First-principles data

Task: estimate the r²SCAN+rVV10 result for a sheet of PtS2 [P-3m1] (1 layer).
Answer: CBM effective mass 0.39 m_0

Q: What does DFT-PBE give for the (11-20) facet of AlScYN3 [P3m1] (6.4 Å film)?
A: The conduction band minimum below the vacuum level is 2.01 eV.

Task: estimate the r²SCAN+rVV10 result for the (001) facet of Cd [I4/mmm] (13.1 Å film) (remark: doubtful: it includes the strain energy of another functional's geometry).
Answer: surface energy σ 1.11 J/m2
In experiments on Cd (phase not stated), the mean surface energy is 0.675 J/m² (563 to 573 K).

Q: What does WC give for a neutral Si_C center (next to 3 Hf and 1 Si) in HfSiC2 [R3m] (28-atom cell) (remark: doubtful: a label or description may not fit the structure that was computed)?
A: The calculated highest occupied to lowest unoccupied eigenvalue gap is 0.000 eV.

Q: What does LDA+U give for the (11-20) surface of delafossite CuInO2 [R-3m] (5.0 Å film) (remark: doubtful: it includes the strain energy of another functional's geometry)?
A: The surface energy σ is 1.24 J/m2.

Task: estimate the DFT-PBEsol result for the (11-20) facet of wurtzite AlAs [P63mc] (6.1 Å film) (remark: doubtful: it includes the strain energy of another functional's geometry).
Answer: surface energy σ 0.78 J/m2

Task: estimate the DFT-PBE result for the (0001) facet of Mo5W2 [R-3m] (19.0 Å film) (remark: doubtful: it includes the strain energy of another functional's geometry).
Answer: surface energy σ 3.06 J/m2

Q: What does DFT-PBE give for a neutral K_i center in Sn2Au4K [I4/mcm] (28-atom cell)?
A: The density of states within about 0.4 eV of the Fermi energy is 0.326 states/eV per atom.

Q: What does DFT-PBEsol give for a neutral N vacancy (next to 1 Al and 3 Ga) in GaAlN2 [P3m1] (32-atom cell, from the pure elements)?
A: The defect formation enthalpy ΔHf is 3.98 eV.

Q: What does DFT (r2SCAN) give for a (111) film of CaCl2 (about 8 Å thick, with F for the outermost Cl)?
A: The calculated bandgap energy is 5.46 eV.

Task: estimate the DFT (LDA) result for the (010) facet of NbTa3TiC5 [Imm2] (6.7 Å film).
Answer: calculated bandgap energy 0.00 eV

Task: estimate the rSCAN result for Hg4TeSe3 [P-43m].
Answer: calculated bandgap energy 0.00 eV

Task: estimate the optB88-vdW result for Hf2SeTe3 [P3m1].
Answer: density of states within about 0.4 eV of the Fermi energy 0.357 states/eV per atom

Q: What does SevenNet-l3i5 (machine-learned potential) give for Zr2SrBaO6 [R3m]?
A: The heat of formation is -3.21 eV per atom.

Q: What does DFT-PBE give for a B_N center (next to 2 Nb and 4 Ti) in Nb2Ti2CN3 [I4/mmm] (1 in 12) (remark: doubtful: it includes the strain energy of another functional's geometry)?
A: The ΔE_sub is 1.68 eV.

Q: What does SCAN give for a neutral Sr_Ba center (next to 8 Ba) in SrBa3 [Fm-3m] (32-atom cell)?
A: The density of states within about 0.4 eV of the Fermi energy is 1.357 states/eV per atom.

Task: estimate the optB86b-vdW result for the (110) facet of Al2CuNi [P4/mmm] (4.1 Å film) (remark: doubtful: it includes the strain energy of another functional's geometry).
Answer: surface energy σ 1.54 J/m2

Q: What does r²SCAN+SOC give for a Ga_Sn center in SnCd2Se3 [P-3m1] (1 in 4)?
A: The density of states within about 0.4 eV of the Fermi energy is 0.144 states/eV per atom.

Task: estimate the DFT-PBEsol result for a Pt_Co center in α-Co [P63/mmc] (6.25% Pt).
Answer: density of states within about 0.4 eV of the Fermi energy 0.966 states/eV per atom, spin polarization near the Fermi level -48.80 %, total spin moment per cell 24.27 μ_B and largest atomic spin magnetic moment 1.628 μ_B

Q: What does r²SCAN+SOC give for the (110) facet of Sn4Cu [Ccce] (11.1 Å film)?
A: The workfunction is 4.25 eV.

Task: estimate the DFT-PBEsol result for a neutral Cu_Au center in Al4CuAu [I422] (24-atom cell, from the pure elements).
Answer: defect formation enthalpy ΔHf 0.27 eV

Q: What does DFT (r2SCAN) give for the (100) facet of V2Nb3TaC6 [C2/m] (4.6 Å film)?
A: The density of states within about 0.2 eV of the Fermi energy is 0.626 states/eV per atom.

Q: What does SevenNet-l3i5+D3(BJ) (machine-learned potential) give for P substituting for S in Ga4Te2SeS [P3m1] (1 in 4)?
A: The ΔE_sub is 1.21 eV.

Q: What does DFT-PBEsol give for the (001) facet of GaZrH3 [Cmcm] (8.2 Å film) (remark: doubtful: the cell's symmetry or starting geometry may have kept it from a lower structure)?
A: The density of states within about 0.2 eV of the Fermi energy is 0.228 states/eV per atom.